Q: What does r2SCAN give for Ca3Ni4Cu4 [I-43m]?
A: The 3d-projected local density of states at the Fermi level per eV per calcium atom is 0.088, the 3d-projected local density of states at the Fermi level per eV per nickel atom is 0.23 and the 3d-projected local density of states at the Fermi level per eV per copper atom is 0.045.

Q: What does r2SCAN give for Sn4SbAs5 [I4/mmm]?
A: The 5s orbital population per Sn atom (occupied states) is 1.6, the tin 5s band centre (filled states only, Fermi level at zero) is -6.81 eV, the 5p orbital population per Sn atom (occupied states) is 2.1, the 5s orbital population per Sb atom (occupied states) is 1.8, the antimony 5s band centre (filled states only, Fermi level at zero) is -9.06 eV and the 5p orbital population per Sb atom (occupied states) is 2.8.

Task: estimate the HSE06 result for SrCuF4 [Cmc21].
Answer: calculated energy band gap 4.66 eV

Q: What does r²SCAN+U+rVV10 give for TlVF2 [R-3m]?
A: The position of the reflectivity dip is 700 nm and the reflectance at the dip is 59 %.

Task: estimate the r2SCAN result for La6RuIr [R-3].
Answer: density of states at the Fermi energy including spin-orbit interaction 0.89 per eV per atom and E_coh (SOC) 4.79 eV per atom

Task: estimate the r2SCAN result for YRh3Si2 [Imma].
Answer: nearest-neighbour Rh–Si distance 2.40 angstrom and nearest-neighbour Y–Rh distance 3.07 angstrom

Task: estimate the r²SCAN+U shifted to the HSE06 gap result for Lu2NiTiO6 [R-3].
Answer: refractive index in the long-wavelength limit 2.14, electronic dielectric constant 4.58, index of refraction at 589 nm 2.19, birefringence in the long-wavelength limit 0.014, optical birefringence at 589 nm 0.011 and Abbe value 29

Q: What does r2SCAN give for Cu5Au [P4/mmm]?
A: The imaginary dielectric function ε_2 (interband only) at 0.5 eV is 39, the imaginary dielectric function ε_2 (interband only) at 0.75 eV is 28, the imaginary dielectric function ε_2 (interband only) at 1 eV is 12, the imaginary dielectric function ε_2 (interband only) at 1.25 eV is 4.6, the imaginary dielectric function ε_2 (interband only) at 1.5 eV is 2.6 and the imaginary dielectric function ε_2 (interband only) at 2 eV is 8.6.